Na3Sr7Pt2 [Cmmm, no. 65] was studied in r2SCAN, where its calculated band gap with spin-orbit coupling equals 0.00 eV.
Within r2SCAN, Ba5IrAg2 [C2/c, no. 15] is found to have a calculated band gap with spin-orbit coupling of 0.00 eV.
Within r2SCAN, Sc2Fe3Sn [P63/mmc] is found to have a calculated band gap with spin-orbit coupling of 0.00 eV.
As measured, LaIrGe (I41md) has a band gap of 0 eV (tI12 (LaPtSi), a metal, no gap). LaIrGe [I41md, no. 109] was studied in r2SCAN, where its calculated band gap with spin-orbit coupling equals 0.00 eV.
Within HSE06, Fr3Ag2Br7 [I4/mmm, no. 139] is found to have a calculated band gap with spin-orbit coupling of 0.00 eV.
Within r2SCAN, NiRu3Ir12 [P4/mmm, no. 123] is found to have a calculated band gap with spin-orbit coupling of 0.00 eV.
UPTe [I4/mmm, no. 139] was studied in r2SCAN, where its calculated band gap with spin-orbit coupling equals 0.00 eV.
Within r²SCAN+rVV10, Rb3Pb2CeS6 [C2/m] is found to have a calculated band gap with spin-orbit coupling of 0.00 eV.
ZrTe [P-6m2] was studied in HSE06, where its calculated band gap with spin-orbit coupling equals 0.00 eV.
YPt4Au [F-43m] was studied in r2SCAN, where its calculated band gap with spin-orbit coupling equals 0.00 eV.
Sc3HfTi2N6 [C2/m, no. 12] was studied in r2SCAN, where its calculated band gap with spin-orbit coupling equals 0.00 eV.
As measured, Th7Pt3 (P63mc) has a band gap of 0 eV (D10_2, a metal, no gap). Within r2SCAN, Th7Pt3 [P63mc, no. 186] is found to have a calculated band gap with spin-orbit coupling of 0.00 eV.